{"formula": "ScAuSn", "sg": "P-62m", "xc": "AM05", "calculated band gap Eg [eV]": 0.00}
{"formula": "wurtzite GaAs", "case": "biaxially strained by -3% in the (11-20) plane", "xc": "MN15", "calculated band gap Eg [eV]": 2.46, "experiment": "unstrained GaAs (sphalerite, F-43m): band gap 1.43 eV (at Γ)"}
{"formula": "Hf3Si3N8", "sg": "R3", "case": "biaxially strained by +3% in the (0001) plane", "xc": "HSE06@PBE", "calculated band gap Eg [eV]": 3.96}
{"formula": "γ-TiAl", "sg": "P4/mmm", "case": "+0.75% [110] uniaxial strain", "xc": "DFT-LDA", "calculated band gap Eg [eV]": 0.00, "experiment": "unstrained TiAl (phase not stated): band gap 0 eV (metallic, no gap)"}
{"formula": "C6H8Tl2O4", "sg": "P-1", "xc": "rVV10", "calculated band gap Eg [eV]": 2.64}
{"formula": "Ba2TlO3F", "sg": "P4/nmm", "xc": "PBE0", "calculated band gap Eg [eV]": 1.82}
{"formula": "CrSCl", "sg": "P3m1", "case": "pressurized to 4 GPa", "xc": "SCAN0", "calculated band gap Eg [eV]": 3.91}
{"formula": "Mo4NiGaC2", "sg": "P-6m2", "case": "cell parameters taken from V4NiGaC2", "xc": "r2SCAN meta-GGA", "calculated band gap Eg [eV]": 0.00}